Calculated properties

r2SCAN+rVV10 run on triclinic C22H24N2O8 (P-1) finished: bulk modulus B = 16 GPa
DFT (r2SCAN) run on triclinic Mg7Ga2Al2 (P-1) finished: ΔE_f = -0.01 eV atom⁻¹
hybrid DFT (HSE06) run on W2MoSe2S4 (P3m1) finished: theoretical bandgap = 1.45 eV
r2SCAN+rVV10 run on triclinic Na2AgCuBr6 (P1) finished: theoretical bandgap = 0.00 eV